Simulation summary

formula & symmetry & case & functional & remark & result \\
\hline
BiSbS₃ & C2/m & - & HSEsol & - & calculated band gap 0.97 eV \\
Al₄C & R-3m & - & PBE+D3 & doubtful: it includes the strain energy of another functional's geometry & energy of formation 0.37 eV per atom \\
NiRu & R-3m & (11-20) surface, 7.9 Å film & WC & - & surface energy 3.13 J/m² \\
rhombohedral Bi₂Se₃ & R-3m & isolated sheet, 3 layers & PBE+D3(BJ) & - & cleavage energy 0.41 J/m² \\